DFT results

DFT-r2SCAN predicts that SrPtZn2Ge (Imm2) has an average Bader volume of Sr of 18.4 Å^3, an average Bader volume of Pt of 25.5 Å^3, an average Bader volume of Zn of 16.8 Å^3 and an average Bader volume of Ge of 21.2 Å^3.